First-principles data

PBEsol run on amorphous InGaZnO4 slab bearing 6.9 OH per square nanometer of surface, band of the O-H stretch of weakly hydrogen-bonded OH bonded to Ga and In (one mode per cell) at the reacting site after the step O-SiH2(NEt2)* + H2O → O-SiH2(OH)* + HNEt2 (earlier: SiH2(NEt2)2 binds at O-H and loses NEt2 as HNEt2), 1.2 nm² cell (remark: one small patch, and a learned potential made the glass; the product may have lower forms) finished: d_avg of the bonds involved in the stretching mode = 0.980 Å
HSE06 run on monoclinic ZrO2, Nb-vacancy pair (Nb_Zr–V_O), charge -2, spin 1/2, on the O site with 4 Zr at a mean 2.21 Å, about C1 symmetry, nucleus: Zr with 6 O at 2.08 to 2.26 Å, 3.2 Å from the atom with the most spin (remark: hardly checked against measurements for such a metal; the isotropic part is numerically unsure by about 3 MHz; the isotropic part lacks core polarization) finished: ⁹¹Zr Fermi contact term A_iso = 18.6 MHz
PBEsol (partly with r2SCAN force constants) + T-matrix and Boltzmann transport run on GaAs, Au interstitial (Au_i), charge +1, no free-carrier scattering, 1e20 defects/cm³, 300 K, relaxation-time approximation (remark: the same calculation in r2SCAN missed its lab check on dopants that give free carriers; the defect's scattering is probably a little low; rough, as an atom is too loosely held to be harmonic) finished: phonon frequency at 50% cumulative lattice thermal conductivity = 1.8 THz, mean free path below which phonons carry 50% of the heat = 63 nm
optB88-vdW//rev-vdW-DF2 run on HCHO* dissociation to HCO* and H* on the Mo(110) surface at a Cp precoverage of 2.3 nm⁻², 1.75 nm² cell (remark: not checked against measurements) finished: energy of reaction with all species adsorbed separately = -0.36 eV
RPBE-D3(0) on r2SCAN+rVV10 geometries run on single H atom on free-standing monolayer 1H-MoS2 with O substituting one S in the top layer (remark: barely checked against measurements) finished: Eb (most stable site, vs. free atom, positive when bound) = 1.14 eV, ΔE relative to ½ H2, deepest site = 1.14 eV, energy relative to an adatom on the pristine sheet, at its deepest site = -0.46 eV
ωB97M-V//r2SCAN+rVV10 run on fluorinated hexagonal wurtzite (P6_3mc) ZnO(10-10) with 11.9 F/nm², ligand transfer F* + MoO2Cl2 → Cl* + MoO2FCl, which hands Cl to a top Zn atom (originally bonded to 4 F and 1 O), 1.34 nm² cell (remark: not checked against measurements; the surface is metastable, as it has a lower form) finished: most strongly bound state energy found, relative to the isolated reactants = -1.54 eV
r2SCAN+rVV10 run on charge-compensated Tm-doped HfO2, space group Pbcn (No. 60), 6.25% cation-site doping, 1.56% of O sites vacant, stress-free, one quasi-random Hf30Tm2O63 cell finished: average volume per cation = 36.43 Å^3
HSE06 on r2SCAN geometries run on Hf-doped rutile GeO2 (P42/mnm) with 4.17% of the Ge sites substituted (1.5×10²¹ cm⁻³), periodic array of neutral dopants, at the undoped r2SCAN lattice, no spin-orbit coupling (remark: not checked against measurements) finished: root-mean-square matrix element for electron scattering by dopants, multiplied by the cell volume, at wavevector transfer 0.73 Å⁻¹ and 1.54 eV from the band edge = 31 eV Å³
r2SCAN+rVV10//rev-vdW-DF2 run on decomposition of adsorbed SiH2Cl2 to adsorbed SiH2Cl and adsorbed Cl on silicon-terminated NbSi2(10-12) with 13.7 preadsorbed silicon atoms per square nanometer, 1.53 nm² cell (remark: not checked against measurements; the surface itself rearranges; the layer has a lower arrangement that the search missed) finished: energy of reaction with all species adsorbed separately = -1.16 eV
r2SCAN run on single interstitial Ru atom in a-Ge2As3Se5, Fermi level at mid-gap (remark: not checked against measurements; a learned potential made the glass; the guest binds to a flaw of the glass in some cells) finished: most stable charge state = 0.00 e
HSE06 run on α-Al2O3, Mo-for-Al substitution (Mo_Al), charge +2, spin 1/2, about C1 symmetry, nucleus: Al with 6 O at 1.84 to 1.96 Å, 3.32 Å from the atom with the most spin finished: ²⁷Al quadrupolar coupling constant = -1.73 MHz, nuclear quadrupole coupling asymmetry η = 0.17, integrated spin magnetization in the atom's Voronoi volume = 0.005 electrons, spin-up minus spin-down s occupation in the atom's PAW sphere = 0.002 electrons, p-projected spin magnetization within the atom's PAW sphere = 0.003 electrons, d-projected spin magnetization within the atom's PAW sphere = 0.001 electrons
LDA run on ZB AlN containing 12.5% strontium and 12.5% zirconium (cation basis), stress-free, one quasi-random Al36Sr6Zr6N48 cell (remark: not checked against measurements) finished: cell length a = 4.547 Å
r2SCAN+rVV10//rev-vdW-DF2 run on atomic I adsorbed on Al/Cu-terminated θ-CuAl2(101) (remark: the same calculation in rev-vdW-DF2 missed its lab check on binding energies) finished: harmonic Gibbs free energy of adsorption at 10 Pa and 200 °C = -2.03 eV, harmonic Gibbs free energy of adsorption at 10 Pa and 300 °C = -1.82 eV, harmonic Gibbs free energy of adsorption at 10 Pa and 400 °C = -1.62 eV
r2SCAN run on unsaturated bond on a Si atom bonded to three O atoms, close to the interface of SiO2 on Si0.5Ge0.5(001) strained to match Si, 3.6 Å into the amorphous SiO2 from interface 2, total charge 0, reaction: Si-H → bare Si + H on a nearby anion (remark: one path at one site in one model; only H's modes are counted; the same calculation in HSE06 missed its lab check) finished: forward-barrier shift from zero-point motion with hydrogen = -0.081 eV, ZPE correction to the forward barrier (D) = -0.057 eV, zero-point shift of the backward barrier, protium = -0.144 eV, zero-point energy correction to the reverse barrier for deuterium = -0.102 eV, ZPE correction to the reaction energy (H) = 0.064 eV, difference in zero-point energy between products and reactants, with deuterium = 0.045 eV
r2SCAN run on alpha-quartz SiO2 (P3221), Ge on Si's site next to interstitial Na, net spin 0 μB at charge +1 and 1 μB at charge 0, in a metastable form at charge +1 (remark: one charge is never the lowest (negative U)) finished: generalized coordinate change ΔQ, charge states +1/0 = 7.95 amu^½ Å, max. atomic displacement, +1/0 = 0.81 Å
HSE06 on r2SCAN geometries run on InSb (F-43m) at a substitutional Si doping level of 9.0×10²⁰ cm⁻³ (In-site dopant fraction x = 6.25%), periodic array of neutral dopants, at the undoped r2SCAN+rVV10 lattice, no spin-orbit coupling (remark: this method missed its lab check) finished: calculated change in the gap between the host-like VBM and CBM on doping = -0.204 eV
HSE06 on r2SCAN geometries run on amorphous ternary oxide containing gallium and zinc in a mole ratio of 1 to 2, O atom (bonded to 2 Ga and 1 Zn; 3.25 Å from the defect) at interstitial H (charge -1; as a hydroxyl; nearest metals Zn at 2.5 Å, Ga at 2.5 Å, Zn at 2.6 Å, Ga at 2.7 Å and Zn at 2.8 Å) (remark: such values missed their lab check; a learned potential made the glass; it may ionize in a larger cell; metals trap two of the electrons, and in HSE06 such forms are almost never as stable as charge +1) finished: ¹⁷O quadrupole coupling constant (C_Q) = 4.40 MHz
LDA run on bilayer of MoSiGeN4 (N-Ge-N-Mo-N-Si-N from the bottom) on MoSiGeN4 (N-Si-N-Mo-N-Ge-N from the bottom) sliding from AbBcBbA BcCaCcB to AbBcBbA CaAbAaC stacking, sites lettered from the bottom, anions in capitals (remark: not checked against measurements) finished: 2D elastic stiffness constant C11 of the monolayer = 512.5 N/m, 2D elastic stiffness constant C12 of the monolayer = 159.6 N/m
r2SCAN with half a core hole run on amorphous ternary oxide containing gallium and zinc in a mole ratio of 1 to 5, O atom (of a hydroxyl; neighbours Zn at 1.98 Å (which has 4 O), Zn at 2.07 Å (5 O), Zn at 2.40 Å (5 O); H at 0.977 Å; 0.98 Å from the defect) at interstitial H (charge +1; as a hydroxyl; nearest metals Zn at 2.4 Å, Zn at 2.5 Å, Zn at 2.6 Å, Zn at 2.8 Å and Zn at 2.8 Å), 1 eV broadening, energy scale calibrated to ZnO's measured peak (remark: not checked against measurements; a learned potential made the glass) finished: X-ray absorption cross-section σ at O K-edge peak 1 of 5 = 1.02 Mb, σ_peak (O K-edge, 2nd of 5 peaks) = 1.06 Mb, O K-edge XANES intensity at the top of peak 3 of 5 (as a cross section) = 0.87 Mb, O K-edge NEXAFS peak height (absolute cross section, 4th of 5 peaks) = 0.78 Mb, O K-edge NEXAFS peak height (absolute cross section, 5th of 5 peaks) = 0.59 Mb
r2SCAN run on rearranged form of fluorinated monoclinic HfO2(-111), with F, then modified (O replaced by 2 F: 4.6 per nm²), recoil ejection of HfF4 from the surface, kick along the outward normal to the group HfF4 as a whole with ligands that it shared with its neighbours, which has 2 Hf-F and 2 F-Hf bonds to the surface and whose Hf lies 1.26 Å below the highest atom, 1.31 nm² cell at 0 K finished: avg. Bader charge (bonded Hf neighbors, pre-kick) = 2.80 e
optB88-vdW//rev-vdW-DF2 run on the reaction CH3CH2OH* → CH3CH2O* + H* on Ir(111) precovered with 1.9 (MeCp) per nm², 1.61 nm² cell (remark: the same calculation in rev-vdW-DF2 missed its lab check on clean surfaces' barriers) finished: transition-state energy relative to the adsorbed reactant = 0.65 eV, ETS − E(separately adsorbed products) = 0.56 eV
PBEsol on r2SCAN+rVV10 geometries run on ferroelectric o-phase (Pca21) Hf0.5Zr0.5O2 (001) layer between two grounded Ta-terminated TaN (111) contacts, 8 cation planes thick, ordered alloy, rock-salt TaN strained to fit the film, abrupt single-domain model, polarization counted from cubic fluorite, with 1 O added for each outermost cation at its top interface (remark: not checked against measurements; an electrode reconstructed; such voltages were far off in lab checks, mostly with the wrong sign) finished: built-in voltage Vbi (top minus bottom electron barrier, D = 0) = -0.47 V
r2SCAN run on Ca-Ti co-doped wurtzite AlN with 8.33% Ca and 8.33% Ti on the cation sites, (0001) film at +3% biaxial strain, one quasi-random Al40Ca4Ti4N48 cell, uniform polarization reversal through the layered hexagonal structure (remark: the same calculation in r2SCAN+rVV10 missed its lab check; real films switch at far lower fields) finished: intrinsic switching field from the maximum slope of the energy path, forward = 19.9 MV/cm, intrinsic switching field from the maximum slope of the energy path, backward = 18.6 MV/cm
r2SCAN run on IrSi (Pnma), Ag on Si's site finished: net Bader charge of silver = 0.04 e, Ag magnetic moment = 0 μB, relaxation volume = 6.2 Å^3, nearest Ag–Ir separation = 2.65 Å, nearest Ag–Si separation = 2.69 Å
r2SCAN run on amorphous In-Ga oxide (In:Ga = 2:1), O atom (bonded to 3 In at 2.06 to 2.10 Å), defect-free, quenched sample 6 (remark: such values missed their lab check; a learned potential made the glass) finished: ¹⁷O quadrupole coupling constant (C_Q) = 5.08 MHz, asymmetry parameter of the nuclear quadrupole interaction = 0.19
r2SCAN + T-matrix run on C (Fd-3m, cubic), Hf substitutional (Hf_C), neutral (remark: not checked against measurements) finished: frequency of the lowest phonon-scattering resonance, sharp or broad, determined from scattering phase shifts = 3.4 THz
r2SCAN run on β-Si3N4, Ge-Ge pair (Ge_Si–Ge_Si), charge -2, atom: Ge with 4 N at 1.78 to 1.88 Å, part of the defect finished: net Bader charge on Ge in the ground state = 2.19 e
r2SCAN ΔSCF on r2SCAN+rVV10 geometries run on bare rutile-phase TiO2 (110) substrate, surface O atom (bonded to H and 2 Ti; level with the adsorbate-free surface's top heavy atom) beside reacted acetylacetone (enol) (split into C5H7O2 (on Ti) and H (on O)), coverage 0.87 per nm² (remark: other products may be lower) finished: O 1s core-level binding energy (CLBE, from the surface's pre-adsorption vacuum level, aligned to one measured peak) = 537.28 eV, O 1s BE shift from the substrate signal = 1.22 eV, initial-state contribution to the substrate-referenced oxygen 1s binding-energy shift = 0.00 eV, O 1s final-state shift vs. the substrate line = 1.22 eV
r2SCAN+rVV10 run on GaN(0001), with OH on three in four of the top Ga atoms and H2O on the rest, after adsorbing 3.8 HCl per nm², 1.05 nm² cell (remark: a rebuilt layer, which a real surface needn't reach; from a provisional projection; the polar slab has an unscreened field; the starting surface has a lower form) finished: back-bond strength as mean ICOHP after modification, intact N–Ga bonds of surface N bonded to 1 added H = -5.63 eV
HSE06 run on O_i near the interfaces of HfO2 with a SiO2 interlayer on Si(001), 0.8 Å into the Si from interface 1, the upper (001) face of Si against SiO2, bonded to 2 Si at charge 0, bonded to 2 Si at charge -2 (remark: one site in one model; its depth differs with its charge) finished: total spin magnetization in charge state -1 = 1 μB, shortest interatomic distance from the O atom to a bonded neighbour, Si, charge state -1 = 1.616 Å, intrinsic atomic orbital charge, O atom, q = -1 = -0.85 e, largest local magnetic moment by Hirshfeld analysis, on O, charge state -1 = 0.67 μB
LAK on r2SCAN geometries run on amorphous ternary oxide containing indium and zinc in a mole ratio of 5 to 1, In atom (bonded to 5 O; 3.60 Å from the defect) at interstitial H (charge -1; as a hydroxyl; nearest metals Zn at 2.5 Å, In at 2.6 Å, In at 2.9 Å, In at 2.9 Å and In at 3.0 Å) (remark: such values missed their lab check, which had only other elements; a learned potential made the glass; it may ionize in a larger cell; metals trap two of the electrons, and in HSE06 such forms are almost never as stable as charge +1) finished: ¹¹⁵In NQCC (C_Q) = 70 MHz
PBEsol on HSE06 geometries run on AlN, Hf-for-Al substitution (Hf_Al), charge -1, spin 1, about Cs symmetry, nucleus: Al with 4 N at 1.81 to 1.90 Å, 3.24 Å from the atom with the most spin, mean of 2 alike (remark: the ground state is unsure; the sign means little, as η is near 1) finished: ²⁷Al quadrupolar coupling constant = 3.14 MHz